Simulation summary

| compound | space group | case | theory | remark | result |
|---|---|---|---|---|---|
| gas-phase oxidative addition CoCp(CO) + NH3 → CoH(NH2)Cp(CO) | - | - | ωB97X-D3(BJ) | - | S(TS) − S(separated reactants) at 298 K and 1 bar on the triplet path -135.2 J/(mol K); zero-point vibrational energy (ZPVE) contribution to the enthalpy of activation from the isolated reactants on the triplet surface -8.3 kJ/mol |
| gaseous CH2Cl | - | name: chloromethyl radical | ωB97M-V//ωB97X-D3(BJ) | - | E(cation//cation) − E(cation//neutral) -0.19 eV; anion energy change on optimisation from the neutral molecule's geometry -0.63 eV |
| free-standing Hf$_{0.5}$Zr$_{0.5}$O$_{2}$ slab (parent phase: polar orthorhombic Pca21, orientation: (011), cation layers: 8) | - | polar axis c, Hf and Zr in alternate planes, with 1 HF taken up on each face per 37 Å² cell | r²SCAN on r²SCAN+rVV10 geometries | not checked against measurements; includes the effect of the field from its faces' net charge; it may have no barrier to the lower form; only metastable | slab energy in excess of the bulk crystal and free HF at 0 K, divided by the total area of both surfaces 0.690 J m-2; relative energy ΔE taking the bulk m-phase (P21/c) and isolated HF at 0 K as zero 256.3 meV per cation |
| HCOOH(ads) on Mo(110) precovered with cyclopentadienyl (Cp) groups at 2.3 per nm² | - | 1.75 nm² cell | rev-vdW-DF2 | - | net Bader charge of the adsorbate -0.95 e; adsorption-induced work function change 0.10 eV; ω$_{max}$ of the adsorbate (harmonic) 3553 cm⁻¹ |
| SiI$_{2}$/Ti$_{5}$Si$_{3}$(0001) with mixed Si/Ti termination | - | - | detailed balance with unit sticking on optB88-vdW//rev-vdW-DF2 | the same calculation in rev-vdW-DF2 missed its lab check on binding energies; the program warned about an electronic state; some starts fell apart, so it may be short-lived | log10(k$_{des}$/s⁻¹) at 200 °C -22.9; log10(k$_{des}$/s⁻¹) at 300 °C -15.9; log10(k$_{des}$/s⁻¹) at 400 °C -11.0 |
| gaseous MnO2Cl | - | name: chlorodioxomanganese | binary-encounter-Bethe (BEB) theory on Hartree-Fock orbitals with an ωB97M-V threshold | not checked against measurements; its ionization threshold is unsure; Hartree-Fock's electronic state may differ from DFT's; a ground state's spin is unsure | electron-impact ionisation rate coefficient for Maxwellian electrons at kT = 2 eV 9e-17 m³/s; electron-impact ionisation rate coefficient for Maxwellian electrons at kT = 3 eV 9.5e-16 m³/s; electron-impact ionisation rate coefficient for Maxwellian electrons at kT = 5 eV 7.6e-15 m³/s; electron-impact ionisation rate coefficient for Maxwellian electrons at kT = 10 eV 4.6e-14 m³/s |
| monoclinic (P21/c) HfO2 with Zr on 50% of the cation sites, with the dopants filling adjacent cation planes in turn, normal to the polar phase's b axis | - | stress-free, Hf16Zr16O64 cell | DFT (PBEsol) | not checked against measurements | total energy relative to the ferroelectric orthorhombic phase (Pca21) -56.2 meV per formula unit |
| V_O filled by two H in amorphous In-Ga-Zn-O, In:Ga:Zn = 4:1:1 | - | Fermi level at the conduction band minimum, against ½O2 and ½H2 | DD-PBE0 | a learned potential made the glass; not checked against measurements | standard deviation of the formation energy over sites, charge state +2 0.33 eV; standard deviation of the formation energy over sites, charge state 0 0.41 eV |
| a-InGaZnO (In:Ga:Zn = 1:3:2) | - | In atom (with a share of the trapped electrons; neighbours O at 2.14, 2.20 and 2.23 Å; nearest metal Ga at 2.60 Å; 2.33 Å from the defect) at an O vacancy holding one H (charge -1; as H on metal; the missing O was bonded to 1 In, 1 Ga and 1 Zn; nearest metals Zn at 1.8 Å, In at 2.3 Å, Ga at 2.8 Å, Zn at 3.2 Å and Ga at 3.5 Å) | LAK on r²SCAN geometries | such values missed their lab check, which had only other elements; a learned potential made the glass; metals trap two of the electrons, and in HSE06 such forms are almost never as stable as charge +1; includes a lasting rearrangement of the glass | C_Q(¹¹⁵In) -479 MHz; η$_{Q}$ 0.03 |
| TiC | Fm-3m | B migration by the interstitial mechanism | r²SCAN+rVV10 + harmonic transition-state theory on rescaled r²SCAN geometries and vibrations | not checked against measurements; most of the impurity would be trapped at vacancies, so a measured diffusivity would be lower | common logarithm of the diffusion constant in m² s⁻¹ at 100 °C -24.5; common logarithm of the diffusion constant in m² s⁻¹ at 400 °C -16.4; common logarithm of the diffusion constant in m² s⁻¹ at 800 °C -12.7; diffusion activation energy Q (from the slope of the Arrhenius plot at 400 °C) 1.34 eV; log₁₀ of the diffusivity prefactor in m²/s at 400 °C -6.3 |
| the aqueous cleavage of the Si-O bond of Si(OH)2F-OSi(OH)3 (a cluster model of SiO2) by OH⁻ with N(CH3)4⁺ | - | 3 further explicit waters, etchant at 1 mol/L, its parts already together, associative path | LC-ωPBE-D3(BJ)/SMD//B3LYP-D4 | this method missed its lab check | G$_{rel}$ of the reactant complex (RC) at 25 °C, with the infinitely separated reactants set to zero -44.6 kJ/mol; ΔG at 25 °C from the separated reactants to the first transition state (Si–O bond formation with hydrogen transfer) -6.0 kJ/mol; free energy ΔG of the reaction intermediate referenced to infinitely separated reactants (adduct, 25 °C) -41.6 kJ/mol; ΔG‡(TS2) with respect to the separated reactants for Si–O bond scission at 25 °C 3.0 kJ/mol; ΔG(separated reactants → product complex) at 25 °C -27.2 kJ/mol |
| amorphous In-Ga-Zn oxide (In:Ga:Zn = 1:1:4) | - | Zn atom (neighbours O at 1.91, 1.96, 1.96 and 2.15 Å; nearest metal Zn at 2.87 Å; 2.56 Å from the defect) at interstitial H (charge +1; as a hydroxyl; nearest metals Zn at 2.5 Å, Zn at 2.5 Å, Zn at 2.6 Å, Zn at 2.7 Å and Ga at 3.2 Å) | LAK ΔSCF on r²SCAN geometries | not checked against measurements; a learned potential made the glass; without the cell's charged background, about 0.2 eV higher per unit of positive charge | ΔE$_{B}$(Zn 2p) with respect to the pristine-film Zn average 0.35 eV |
| a-InGaZnO (In:Ga:Zn = 5:1:3) | - | In atom (bonded to 6 O; 2.52 Å from the defect) at interstitial H (charge -1; as a hydroxyl; nearest metals Zn at 2.4 Å, In at 2.5 Å, In at 2.6 Å, In at 2.9 Å and In at 3.1 Å) | DFT (r2SCAN) | not checked against measurements; a learned potential made the glass; it may ionize in a larger cell; metals trap two of the electrons, and in HSE06 such forms are almost never as stable as charge +1; includes a lasting rearrangement of the glass; without the cell's charged background, about 0.2 eV higher per unit of positive charge; with the core hole its sign may differ | initial-state In 1s core-level binding energy shift relative to the In average in the defect-free film -0.16 eV; initial-state ΔBE(In 1s) vs. the same atom without the defect 0.09 eV |
| low-density a-InGaZnO$_{4}$ model with ρ = 5.53 g·cm⁻³ | - | O atom (bonded to 1 In, 1 Ga and 1 Zn; 2.55 Å from the defect) at an O vacancy (charge +2; the missing O was bonded to 2 Ga and 1 Zn; nearest metals Ga at 1.8 Å, Zn at 2.0 Å, Ga at 2.1 Å, Ga at 3.3 Å and Ga at 3.7 Å) | DFT (r2SCAN) | such values missed their lab check; a learned potential made the glass | ¹⁷O quadrupolar coupling constant C_Q 4.72 MHz; η$_{Q}$ 0.65 |
| GaN in the flat-layer P6_3/mmc-type hexagonal structure (planarity imposed), 8.33% of cation sites occupied by Gd | - | clamped to the wurtzite phase's (0001) plane at -1% biaxial strain, one quasi-random Ga44Gd4N48 cell | r²SCAN+rVV10 | not checked against measurements | energy relative to the wz film 558.4 meV per formula unit |
| the gas-phase ligand exchange Al(CH3CH(CH3)O)(CH3)2 + SiH3N(CH3)2 → Al(CH3CH(CH3)O)(N(CH3)2)(CH3) + SiH3CH3 | - | - | PBE0-D3(BJ)//ωB97X-D3(BJ) | not checked against measurements | ΔH$_{r}$(T = 298 K) -39.9 kJ/mol |
| gas-phase reaction NCl2 → NCl + Cl | - | - | PBE0-D3(BJ) | - | reactant N-Cl distance to the leaving group 1.685 Å; total Wiberg-Mayer bond order to the dissociating ligand 1.19; relaxed force constant of the cleaved bond, before cleavage 298 N/m; total Bader charge of the departing ligand in the reactant complex 0.12 e; vertical bond dissociation energy, electronic energy only 209 kJ/mol |
| bare TiSi$_{2}$ (C54) (001) | - | reaction Si(nPr)(OMe)3 → C6H15O3Si* + H* (by C-H scission; Si(nPr)(OMe)3 = trimethoxy(propyl)silane), 1.57 nm² cell | r²SCAN+rVV10 | the slab has a lower form | Bader charge on the reacting Ti atom in the transition state 1.39 e; Bader charge on the reacting Si atom in the transition state -0.19 e; Bader charge on the reacting C atom in the transition state -0.27 e; Bader charge on the reacting H atom in the transition state -0.38 e |
| monoclinic Ga$_{2}$O$_{3}$ | - | defect pair of a silicon atom occupying a gallium lattice site and a native oxygen interstitial, charge 0, spin 1/2, on the Ga site with 4 O at a mean 1.84 Å, about C1 symmetry, nucleus: Ga with 6 O at 1.93 to 2.10 Å, 2.49 Å from the atom with the most spin | r²SCAN on HSE06 geometries | this charge is never the stable one | e²qQ/h for ⁶⁹Ga 20.5 MHz; local spin population from Voronoi analysis -0.006 electrons |
| am-SiO$_{2}$ with a surface OH concentration of 4.1 per nm² | - | Cl atom (in C3H7Cl2Si; bonded to Si; one of 2 alike) of the adsorbed product of the step O-H* + Si(nPr)Cl3 → O-Si(nPr)Cl2* + HCl, coverage 0.69 per nm² | HSE06 ΔSCF on r²SCAN+rVV10 geometries | not checked against measurements; one small patch, and a learned potential made the glass; the surface is metastable, as it has a lower form; the product may have lower forms | core-level Cl 2p3/2 binding-energy shift (relative to Cl bonded to Si in gaseous Si(nPr)Cl3) -0.37 eV |
| amorphous Ga-Zn oxide (Ga:Zn = 2:1) | - | O atom (bonded to 2 Ga and 1 Zn; 2.38 Å from the defect) at an O vacancy holding two H (charge 0; as two H on metals; the missing O was bonded to 3 Ga; nearest metals Ga at 1.6 Å, Ga at 2.2 Å, Ga at 3.1 Å, Zn at 3.2 Å and Ga at 3.3 Å) | DFT (r2SCAN) | such values missed their lab check; a learned potential made the glass | ¹⁷O quadrupolar coupling constant C_Q 4.94 MHz; η$_{Q}$ 0.62 |
| Si(111) with one H bonded to every outermost Si atom | - | etch step (*Si)2SiF2 + H2O(g) → (*Si)SiF2(OH) + *SiH (H2O breaking the Si-Si back bond; once the site has reacted with 1 HF), 1.15 nm² cell | transition-state theory on r²SCAN+rVV10 | this method missed its lab check on barriers | common logarithm of the reaction frequency per free site in s⁻¹ at 25 °C, gas supplied at 1 Torr -11.9; common logarithm of the reaction frequency per free site in s⁻¹ at 250 °C, gas supplied at 1 Torr -5.9; common logarithm of the reaction frequency per free site in s⁻¹ at 600 °C, gas supplied at 1 Torr -2.5; log10 of the rate constant (s⁻¹) from the adsorbed state at 25 °C -6.0; log10 of the rate constant (s⁻¹) from the adsorbed state at 250 °C 1.2 |
| gas-phase DEA channel Si$_{5}$H$_{12}$ + e⁻ → Si(SiH$_{3}$)$_{3}$⁻ + SiH$_{3}$ | - | - | PBE0-D3(BJ)//ωB97X-D3(BJ) | not checked against measurements | thermochemical threshold E$_{th}$(0 K) 0.66 eV |
| reaction Ta(HN(CH3)2)N* → TaN* + HN(CH3)2* on N-terminated ε-TaN(10-11) | - | - | RPBE//rev-vdW-DF2 | this method puts whole depositions too far uphill | ΔE of reaction with adsorbates at infinite separation -0.11 eV |
| gas-phase reaction Mo(MeCp)(CO)2(NO) + C6H5OH → Mo(OC6H5)(CO)2(NO) + MeCpH | - | second reactant: a molecular model of a phenolic hydroxyl; surface modeled: an oxidised carbon mask, or a resist; MeCpH: 1-methylcyclopentadiene | ωB97X-D3(BJ) | the new group bends back onto the metal, which a surface may not allow | r_Mo–O (new bond in product 1) 2.05 Å; Mo–O Mayer bond order in the first product (new bond) 0.59; Hirshfeld stockholder charge on the first product's molybdenum atom 0.46 e |
| gas-phase dissociative electron attachment e⁻ + EtOH → CH3CHOH + H⁻ | - | parent molecule: ethanol | CCSD(T)//ωB97X-D3(BJ) | not checked against measurements | thermochemical threshold E$_{th}$(0 K) 3.30 eV |
| zincblende Si$_{0.5}$Ge$_{0.5}$ | - | platinum atom occupying a silicon lattice site, an ordered alloy, net spin 2 μB at charge 0 and 1 μB at charge -1 | DFT (r2SCAN) | the same atoms are lower as another defect; the spin is unsure | generalised configuration coordinate offset ΔQ between the 0 and -1 charge states 3.10 amu^½ Å; max. atomic displacement, 0/-1 0.14 Å |
| a-InGaZnO (In:Ga:Zn = 1:1:2) | - | In atom (neighbours O at 2.09, 2.16, 2.19, 2.25, 2.27 and 2.29 Å; nearest metal Zn at 3.01 Å; 4.41 Å from the defect) at an O vacancy (charge +1; the missing O was bonded to 1 Ga and 3 Zn; nearest metals Ga at 1.8 Å, Zn at 2.1 Å, Zn at 2.2 Å, Zn at 2.2 Å and In at 2.9 Å) | LAK on r²SCAN geometries | a learned potential made the glass; it may ionize in a larger cell; this form is never the stable one in HSE06 | N$_{s}$↑ − N$_{s}$↓ in the atom's PAW sphere 0.003 electrons; p-projected spin density integrated over the atomic PAW sphere 0.000 electrons; n$_{d}$↑ − n$_{d}$↓ in the atom's PAW sphere 0.000 electrons |
| Al$_{7}$BN$_{8}$ | Cm, No. 8 | sodium atom occupying a boron lattice site, an ordered alloy, with the pure elements as reservoirs | r²SCAN with HSE06 band edges | not converged with the cell's size; not checked against measurements | defect formation energy at mid-gap 1.53 eV; favoured charge state with the Fermi energy at the middle of the band gap -2 e |
| gas-phase ion-pair formation e⁻ + ZnCl2(py) → ZnCl(py)⁺ + Cl⁻ + e⁻ | - | py: pyridine | B2GP-PLYP-D3(BJ)//ωB97X-D3(BJ) | not checked against measurements | thermochemical threshold E$_{th}$(0 K) 6.75 eV |
| cation-substituted wurtzite AlN with 12.5 Mg and 12.5 Hf atoms per 100 cation sites and all dopants in every other cation layer perpendicular to the c axis | - | stress-free, Al36Mg6Hf6N48 cell, single domain | hybrid DFT (HSE06) | not checked against measurements | stiffness tensor element c$_{11}$ 330 GPa; stiffness tensor element c$_{12}$ 134 GPa; stiffness tensor element c$_{13}$ 118 GPa; stiffness tensor element c$_{33}$ 285 GPa; stiffness tensor element c$_{44}$ 99 GPa |
| (10$\bar{1}$4) facet of NiCl$_{2}$ | - | reaction Ni(CNCH3)2* + 2 Cl* → Ni vacancy + NiCl2(CNCH3)2(g) at a top Ni atom (originally bonded to 5 Cl), 1.44 nm² cell | RPBE//r²SCAN+rVV10 | not checked against measurements; another spin state is close in energy | etch product desorption energy -0.25 eV |